DFT results

NiBiTlCl6 (P312, trigonal)
functional: r²SCAN+U+rVV10
in-plane (ab) hole effective mass: 2.5 m0
effective mass of holes in the c direction: 2.5 m0

BiZnSr2Sb (P21/m, monoclinic)
functional: r²SCAN+rVV10
reflectivity for light of wavelength 450 nm: 45 %
reflectivity for light of wavelength 550 nm: 43 %
reflectivity for light of wavelength 633 nm: 39 %
reflectivity for light of wavelength 650 nm: 38 %

BiZn5La6 (Cmmm, orthorhombic)
functional: r²SCAN
formation energy per atom: -0.4 eV per atom

TiNiSrS3 (P21/m, monoclinic)
functional: r²SCAN
minimum Ni–S interatomic distance: 2.22 Å
minimum Ti–S interatomic distance: 2.35 Å
minimum Sr–S interatomic distance: 2.93 Å